Computed values

| Compound | Space group | Functional | Volume [Å³/atom] |
|---|---|---|---|
| AuRu(SO4)2 | P-1 | DFT-r2SCAN | 13.8 |
| La2Pd4Sb3As | P-4m2 | DFT-r2SCAN | 22.2 |
| Zr3Cu2Zn | P4/mmm | DFT-r2SCAN | 17.7 |
| Rb3PrTb2Se6 | C2/m | r2SCAN+rVV10 | 31.1 |